crystal; case; theory; remark; adsorption energy E_ads prior to reaction, with negative values for exothermic adsorption [eV]; ΔE from the separated reactants to the product [eV]
OH-covered SiO2 (101) surface (α-cristobalite model) with 4.9 (Si-O)3Si-OH groups per nm²; "etch step (*O)2SiF2 + H(g) → (*O)SiHF2 + *O• (H• breaking the Si-O back bond, from the Si side; once the site has reacted with 1 HF), 1.63 nm² cell"; RPBE//r2SCAN+rVV10; not checked against measurements; 0.08; 1.42